formula; space group; case; functional; remark; result; measured
La3Ni4P4O2; I4/mmm; Be interstitial defect; r2SCAN meta-GGA; with the framework broken; single-atom beryllium binding energy in the host -1.49 eV; -
Sr2PtZn3; Fmmm; -; r2SCAN meta-GGA; -; atomic volume 24.1 Å³/atom; -
B2 HfCo; -; -; r2SCAN meta-GGA; -; bulk elastic modulus 152 GPa; -
Ta4N5; I4/m; -; r2SCAN meta-GGA; -; "mass density 13.12 g/cm³; cohesive energy 7.43 eV per atom; D(E_F) 0.16 per eV per atom"; -
Ag2SnTe2S; Cmc2_1; -; r2SCAN+rVV10; -; atomic volume 29.6 Å³/atom; -
Al26BP27; F-43m; (331) face; r2SCAN meta-GGA; may be polar; surface energy γ 1.30 J/m^2; -
ZrTiB4; P6/mmm; (11-24) surface; r2SCAN+rVV10; -; work function 4.10 eV; -
Na3GdI6; C2; -; an estimate of Ce³⁺'s light (r2SCAN+U ΔSCF and a learned potential's force constants, scaled to measurement); -; estimated Ce³⁺ 5d→4f emission energy 3.07 eV; -
TiCrAs; P-62m; -; DFT (PBEsol); -; ΔE_f -0.66 eV per atom; -
Zr7O11N2; P1; -; HSE06 hybrid DFT; -; magnetic moment 0.00 μB per atom; -
Ag3SiS4; I-42m; -; r2SCAN+rVV10; -; "shear modulus of elasticity 12 GPa; modulus of elasticity 33 GPa"; -
NaCr3O8; C2/m; -; r2SCAN+U; -; calculated band gap 1.92 eV; -
YIrGe2; Immm; (105) face; r2SCAN meta-GGA; -; surface energy γ 1.22 J/m^2; -
K2HgSnSe4; I-42m; -; HSE06 hybrid DFT; -; "calculated minimum direct band gap 2.47 eV; calculated band gap in the presence of spin-orbit coupling 2.33 eV"; K2HgSnSe4 (tetragonal): band gap 2.01 eV
AgCuInGaTe4; I-4; (110) face; r2SCAN+rVV10; -; surface energy γ 0.44 J/m^2; -
Ta4Nb8O28ClF3; Cmmm; (011) surface; r2SCAN meta-GGA; -; surface energy γ 0.86 J/m^2; -